First-principles data

[r²SCAN+rVV10] KNaIrCl6 [P-31c]: distance to the convex hull = 63 meV atom⁻¹, cohesion energy = 3.30 eV atom⁻¹, mass density = 3.15 g cm⁻³, E_form (SOC) = -1.374 eV atom⁻¹, cohesive energy with SOC = 3.21 eV atom⁻¹
[r²SCAN+rVV10] KHg2AlBr4 [P1]: distance to the convex hull = 111 meV atom⁻¹, cohesion energy = 2.58 eV atom⁻¹, mass density = 4.86 g cm⁻³, E_form (SOC) = -1.047 eV atom⁻¹